With DFT (PBEsol), we obtain for KLaHf2O6 (space group Fm-3m) a formation enthalpy of -3.31 eV per atom. With HSEsol, we obtain for Ni₈Pt₂FeMn₅ (space group P-1, #2) an average DOS within approximately ±0.4 eV of the Fermi level of 0.299 states/eV per atom, a spin polarisation near the Fermi level of -31.99 % and a largest local magnetic moment (spin contribution) of 3.935 μB.